Computed values

A Ni dopant on a Te site in TeO2 (P2_12_12_1) (x_Ni = 25%) was studied in mBJ, where its net magnetic moment of the simulation cell (spin only) equals 2 μ_B and its maximum site-projected spin moment equals 1.788 μ_B. Within r²SCAN+D3(BJ), a neutral vacancy on the Ga sublattice in defect stannite ZnGa2Se4 (I-42m) (35-atom simulation cell) (remark: doubtful: the moment doesn't fit the electron count, so bands are partly filled on this k-mesh) is found to have a net magnetic moment of the simulation cell (spin only) of 2.852 μ_B and a maximum site-projected spin moment of 0.357 μ_B. Within optPBE-vdW, an In dopant on a Pb site in FrPbF3 (R3c) (1 out of 6) (remark: doubtful) is found to have a net magnetic moment of the simulation cell (spin only) of 1 μ_B and a maximum site-projected spin moment of 0.404 μ_B. Within GGA-PBEsol, a Bi dopant on a Be site in orthorhombic BeSiN2 (Pna2_1) (1 out of 8) is found to have a net magnetic moment of the simulation cell (spin only) of 0.969 μ_B and a maximum site-projected spin moment of 0.117 μ_B. An Ir dopant on a Zn site in ZnAl2O4 spinel (Fd-3m) (1 out of 8) was studied in HLE16, where its net magnetic moment of the simulation cell (spin only) equals 3 μ_B and its maximum site-projected spin moment equals 2.275 μ_B. A Bi dopant on a Ca site in SrCa2As2 (P-3m1) (1 out of 12) was studied in SCAN+rVV10 (remark: doubtful: the moment doesn't fit the electron count, so bands are partly filled on this k-mesh), where its net magnetic moment of the simulation cell (spin only) equals 0.779 μ_B and its maximum site-projected spin moment equals 0.109 μ_B. Within GGA-PBEsol, a Bi dopant on a Ge site in GeO2 (Ama2) (1 out of 12) is found to have a net magnetic moment of the simulation cell (spin only) of 1 μ_B and a maximum site-projected spin moment of 0.206 μ_B. A neutral Cu-on-Al antisite in Cu2InAlSSe3 (P1) (40-atom simulation cell) was studied in optPBE-vdW (remark: doubtful), where its net magnetic moment of the simulation cell (spin only) equals 0.239 μ_B and its maximum site-projected spin moment equals 0.029 μ_B. Within TM, a Cu dopant on a Si site in C40 CrSi2 (1 out of 18) (remark: doubtful: the moment doesn't fit the electron count, so bands are partly filled on this k-mesh) is found to have a net magnetic moment of the simulation cell (spin only) of 2.554 μ_B and a maximum site-projected spin moment of 0.473 μ_B. Within LMBJ, a Si dopant on a P site (next to 2 Al and 2 B) in Al3BP3As (Pmm2) (1 out of 12) is found to have a net magnetic moment of the simulation cell (spin only) of 1 μ_B and a maximum site-projected spin moment of 0.180 μ_B. A Fe dopant on a Ni site in Y2Ni2Ga (Immm) (1 out of 12) was studied in GGA-PBEsol (remark: doubtful), where its net magnetic moment of the simulation cell (spin only) equals 1.024 μ_B. Within r²SCAN+D3(BJ), a Li dopant on a Zn site (site 4 of 5) in Mg3Zn5S5Se3 (Pm) (1 out of 10) (remark: doubtful) is found to have a net magnetic moment of the simulation cell (spin only) of 0.413 μ_B and a maximum site-projected spin moment of 0.084 μ_B. Within BEEF-vdW, a neutral Ba-on-Pr antisite in Ba2PrSbO6 (R-3) (40-atom simulation cell) is found to have a net magnetic moment of the simulation cell (spin only) of 5.002 μ_B and a maximum site-projected spin moment of 1.627 μ_B. In substituting for Si in Zn2SiO4 (I-42d) (1 in 4) was studied in WC, where its net magnetic moment of the simulation cell (spin only) equals 1 μ_B and its maximum site-projected spin moment equals 0.123 μ_B. A neutral vacancy on the Ru sublattice in Sr2GdRuO6 (P2_1/c) (40-atom simulation cell) was studied in GGA-PBEsol (remark: not the ground state), where its net magnetic moment of the simulation cell (spin only) equals 32 μ_B and its maximum site-projected spin moment equals 6.738 μ_B. A Re dopant on a Ge site (site 2 of 2) in α-Ge3N4 (1 out of 12) was studied in GGA-PBEsol, where its net magnetic moment of the simulation cell (spin only) equals 1 μ_B. An In dopant on a Ge site in perovskite ZnGeO3 (Pnma) (1 out of 8) was studied in r²SCAN+D3(BJ)-ATM, where its net magnetic moment of the simulation cell (spin only) equals 1 μ_B and its maximum site-projected spin moment equals 0.090 μ_B. Within GGA-PBEsol, P substituting for S (next to 2 Sn and 1 Ti) in TiSn3S8 (R-3m) (1 in 16) is found to have a net magnetic moment of the simulation cell (spin only) of 0.996 μ_B and a maximum site-projected spin moment of 0.289 μ_B. Within WC, a neutral vacancy on the Cu sublattice in BaSrCu2S2F2 (P4mm) (32-atom simulation cell) (remark: doubtful) is found to have a net magnetic moment of the simulation cell (spin only) of 0.001 μ_B and a maximum site-projected spin moment of 0.000 μ_B. A neutral vacancy on the F sublattice (site 1 of 2) in NaNiF3 (Cmcm) (30-atom simulation cell) was studied in GGA-PBEsol (remark: not the ground state), where its net magnetic moment of the simulation cell (spin only) equals 11 μ_B and its maximum site-projected spin moment equals 1.634 μ_B. A neutral vacancy on the O sublattice (site 2 of 2) in orthorhombic perovskite ScVO3 (40-atom simulation cell) was studied in r²SCAN, where its net magnetic moment of the simulation cell (spin only) equals 16 μ_B and its maximum site-projected spin moment equals 1.602 μ_B. A Sc dopant on a W site in triclinic CuWO4 (1 out of 4) was studied in r²SCAN+D3(BJ) (remark: not the ground state), where its net magnetic moment of the simulation cell (spin only) equals 3 μ_B and its maximum site-projected spin moment equals 1.003 μ_B. Within r²SCAN, a Ni dopant on a Rh site in NaRhSe2 (R-3m) (1 out of 7) is found to have a net magnetic moment of the simulation cell (spin only) of 0.999 μ_B and a maximum site-projected spin moment of 0.938 μ_B. A neutral In vacancy (site 5 of 8) in In8P3As5 (R3m) (48-atom cell) was studied in MS-PBEl (remark: doubtful: the moment doesn't fit the electron count, so bands are partly filled on this k-mesh), where its net magnetic moment of the simulation cell (spin only) equals 1.984 μ_B and its maximum site-projected spin moment equals 0.272 μ_B.